TASK on r2SCAN+rVV10 geometries predicts that a TaN(110)/Pca2_1-Hf0.5Zr0.5O2(001)/TaN(110) heterostructure under short-circuit boundary conditions (single-domain ordered-alloy slab with 8 cation planes, rock-salt-structured TaN strained to match it, abrupt contacts, P = 0 for cubic fluorite) (remark: the same calculation in r2SCAN+rVV10 missed its lab check; includes any change in the interface's bonding) has an n-type SBH difference between polarization states (away from minus toward the electrode) of 0.72 eV.

r2SCAN with semicore states gives a Zn atom (bonded to 4 O at 1.92 to 2.11 Å) in amorphous InGaZnO_x (In/Ga/Zn molar ratio 4/2/3) (defect-free, melt-quenched sample 4) (remark: such values missed their lab check; a learned potential made the glass) a ⁶⁷Zn C_Q of -25.4 MHz.

HSE06 on r2SCAN geometries gives an In atom (neighbours O at 2.04, 2.08, 2.19 and 2.20 Å; nearest metal Zn at 3.01 Å; 1.9 Å from the defect) with the most spin in its sphere at an O vacancy (charge +1; the missing O was bonded to 4 In; nearest metals In at 1.9 Å, In at 2.2 Å, In at 2.3 Å, In at 2.4 Å and Ga at 3.4 Å) in amorphous InGaZnO_x (In/Ga/Zn molar ratio 3/1/2) (remark: a learned potential made the glass; it may ionize in a larger cell) a Ns↑ − Ns↓ in the atom's PAW sphere of 0.102 electrons, a p-projected spin density integrated over the atomic PAW sphere of 0.070 electrons and a d-projected spin population within the atomic PAW sphere of 0.010 electrons.

r2SCAN on r2SCAN+rVV10 geometries predicts that reacted SiHMe3 (split into C3H9Si (on Ir) and H (on Ir)) on pristine Ir(111) (at a coverage of 0.98/nm²) (remark: other products may be lower) has a post-adsorption work function φ of 5.04 eV.

one-shot HSE06 on r2SCAN+rVV10 orbitals and geometries gives an M-phase (P21/c) Hf0.5Zr0.5O2 (-101) film with 8 layers of metal ions and vacuum on both sides (Hf planes alternating with Zr planes, HF coverage: 3 per 35 Å² cell on each face) (remark: not checked against measurements; sensitive to the arrangement of H) an ionisation energy change ΔIE from the bare film (bulk band-edge reference, two-face average) of 1.35 eV.

HSE06 on r2SCAN+rVV10 geometries gives polar orthorhombic (Pca21) ZrO2 with Pb on 6.25% of the cation sites and compensating vacancies on 3.12% of the O sites (stress-free, one quasi-random Zr30Pb2O62 cell, lowest unconstrained path found for polarization reversal in 32 formula units) a calculated E_gap (at the transition state) of 4.00 eV.

rev-vdW-DF2 predicts that iPrOH adsorbed on bare NiSi(010), in the setting Pnma, whose b is the shortest axis (molecularly adsorbed at 0.89 per nm²) (remark: the thin slab distorts; the surface is metastable, as it has a lower form) has a shortest bond from adsorbate O to surface Si of 1.88 Å.

r2SCAN + Landauer transport gives the Σ25 (710)[001] symmetric tilt grain boundary in bcc W (remark: this method missed its lab check) a Sharvin-corrected specific resistance of 0.691 fΩ m², an average reflection probability R of 37.9 % and a Landauer conductance divided by cross-sectional area of 0.5485 ×10¹⁵ S/m².

PBEsol predicts that cation–anion codoped Pca2₁ Hf0.5Zr0.5O2 (Nb on 6.25% of cation sites, N on 3.12% of anion sites) (0 GPa, Hf15Zr15Nb2O62N2 quasirandom supercell, single configuration, single domain, 1-axis on the long axis, 3-axis on the polarization vector as defined from cubic fluorite) (remark: not checked against measurements) has an elastic constant C44 of 85 GPa, an elastic constant C55 of 86 GPa and an elastic constant C66 of 124 GPa.

rev-vdW-DF2 predicts that the surface reaction CH3N(CH3)NH_ads → N(CH3)2_ads + NH_ads at the N/Ti-terminated (100) surface of TiN (remark: this method missed its lab check) has a barrier height from the adsorbed reactant to the transition state of 0.96 eV.

HSE06 ΔSCF on r2SCAN geometries gives the C_{O}-Si_{Hf} complex in monoclinic hafnium(IV) oxide [P2_1/c] (charge -2, on the O site with 4 Hf at 2.14 to 2.25 Å, atom: Si with 3 O at 1.67 to 1.80 Å and 1 C at 1.84 Å, part of the defect) (remark: such values missed their lab check; the frozen core may make Si's shifts 10 to 20% too large) a Si 2p core-level shift with respect to Si_Hf in the 0 charge state of -1.74 eV.

r2SCAN gives polar orthorhombic (Pca21) Hf0.5Zr0.5O2 with Al on 6.25% of the cation sites and compensating vacancies on 1.56% of the O sites ((111) film at -1% biaxial strain, one quasi-random Hf15Zr15Al2O63 cell, uniform polarization reversal with the polar and spacer layers swapping roles) (remark: not checked against measurements) a polarization switching barrier of 30.8 meV per formula unit, a ΔE between final and initial polarization states, E_final − E_initial, with dopants kept on their original sites of 15.9 meV per formula unit and a Psp (half the switching charge along c) of 39.5 μC cm⁻².

ωB97M(2)//PBE0-D3(BJ) predicts that the gas-phase reaction Cu(acac)(CNMe) → Cu(acac) + CNMe (CNMe: methyl isocyanide, acac: acetylacetonato) (remark: this method missed its lab check) has a bond dissociation enthalpy at 298 K of 191.5 kJ mol⁻¹.

RPBE on r2SCAN+rVV10 geometries gives one Ir atom on free-standing monolayer h-BN with a 21.8° tilt boundary of pentagons and heptagons, with N-N bonds (remark: not checked against measurements; the highest hop lies on one face, not in the crossing) an out-of-plane migration barrier through the layer, starting at the deepest site of 2.13 eV.

scalar-relativistic r2SCAN predicts that a pair of neutral In and Hf atoms in vacuum (lowest-energy electronic solution found, classical scattering integral over the repulsive part of the pair potential, Hf impact on In at rest, energy as E_lab) (remark: not checked against measurements) has a nuclear stopping cross-section εn at an incident energy of 255 eV of 660 eV Å², a nuclear stopping cross-section εn at an incident energy of 766 eV of 1270 eV Å², a nuclear stopping cross-section εn at an incident energy of 2555 eV of 2440 eV Å² and a nuclear stopping cross-section εn at an incident energy of 7664 eV of 4130 eV Å².

scalar-relativistic MP2 gives a pair of neutral Kr and Au atoms in vacuum (lowest electronic state found, head-on collision, vs. center-of-mass energy) (remark: not checked against measurements) a r_min at 1 eV of 2.256 Å, a r_min at 3 eV of 2.002 Å, a r_min at 10 eV of 1.728 Å, a r_min at 30 eV of 1.474 Å, a r_min at 100 eV of 1.194 Å and a r_min at 300 eV of 0.953 Å.

DD-PBE0 predicts that an O vacancy in amorphous In-Zn oxide (In:Zn = 1:3) (mean over sites) (remark: a learned potential made the glass; not checked against measurements; only 14 of 28 sites gave a value; in r2SCAN it would probably ionise first at most sites; a larger cell would probably lower r2SCAN's barrier at most sites) has a minimum activation energy for a single vacancy jump, charge state 0 of 1.49 eV.

B2GP-PLYP-D3(BJ)//ωB97X-D3(BJ) predicts that the gas-phase ion-pair formation e⁻ + SiMe3(nBu) → SiMe3⁻ + nBu⁺ (rearranged) + e⁻ (remark: not checked against measurements) has a thermodynamic energy threshold E_thr at 0 K of 10.01 eV.

DD-PBE0 on HSE06 geometries gives S on Si's site next to interstitial C in diamond cubic Si [Fd-3m] (charge +1, spin 1/2, about Cs symmetry, nucleus: Si with 1 C at 1.89 Å and 3 Si at 2.35 to 2.43 Å, 1.89 Å from the atom with the most spin) a net unpaired spin inside the atomic Voronoi polyhedron of 0.014 electrons.

r2SCAN-D4//ωB97X-D3(BJ) predicts that the reaction Nb(NH2)3(g) → Nb(NH2)2(g) + NH2(g) (remark: not checked against measurements) has a D_0 of 3.76 eV.

r2SCAN gives LuOs2Si2 [I4/mmm] (remark: not checked against measurements) a Lu s contribution to the projected density of states at the Fermi level of 1 %, a Lu p-orbital share of the PDOS at EF of 1 %, a PDOS_Lu-d(EF)/ΣPDOS(EF) of 22 %, an Os s contribution to the projected density of states at the Fermi level of 3 %, an Os p-orbital share of the PDOS at EF of 3 % and a PDOS_Os-d(EF)/ΣPDOS(EF) of 54 %.

PBE0-D3(BJ)//ωB97X-D3(BJ) predicts that the reactant complex of the gas-phase reaction Mo(cyclo[CH2CHCHCHCHCHCH])(CO)2 + B(OH)(OSiH3)2 → MoH(cyclo[CH2CHCHCHCHCHCH])(OB(OSiH3)2)(CO)2 (singlet; second reactant: a molecular model of boron's hydroxyl; surface modeled: silica) (remark: not checked against measurements) has a ΔH(298 K) relative to separated reactants of -120.0 kJ mol⁻¹.

transition-state theory on optB88-vdW//r2SCAN+rVV10 predicts that the reaction Si-H* + RuCp2 → Si-Ru(C5H5)* + CpH (RuCp2 = bis(cyclopentadienyl)ruthenium) on (0001) face of 4H-SiC with a single hydrogen atom on every outermost silicon (10 Pa gas pressure, 0.98 nm² cell) (remark: r2SCAN+rVV10 missed its lab check on sticking probabilities; a higher saddle may lie on the way; on the hexagonally stacked one of this polytype's two terraces) has an Arrhenius parameter Ea for the rate constant from the adsorbed state at 250 °C of 2.93 eV, a log10[k(250 °C)/s⁻¹] for the adsorbed precursor state reacting of -15.3, a log10 of the backward rate constant (s⁻¹) at 250 °C of 8.8 and a log10 of the reactive sticking coefficient at 250 °C of -27.3.

r2SCAN gives an O atom (bonded to 2 In, 1 Ga and 1 Zn at 1.85 to 2.47 Å) in amorphous InGaZnO4 cooled from the melt at 270 K/ps (defect-free, melt-quenched sample 3) (remark: such values missed their lab check; a learned potential made the glass; the sign means little, as η is near 1) a C_Q (e²qQ/h) of ¹⁷O of -3.51 MHz and an electric-field-gradient (EFG) asymmetry η of 0.95.